First-principles data

1. tetragonal FeNi5Zn4 in P4/mmm, No. 123: r²SCAN universal elastic anisotropy index 2.6
2. hexagonal Zr4AuC2Sb in P-6m2, No. 187: r²SCAN universal elastic anisotropy index 0.20
3. Ti4FeZn3 in P4/mmm: r²SCAN universal elastic anisotropy index 1.6
4. MnPdAl2 in P4/mmm: r²SCAN universal elastic anisotropy index 3.6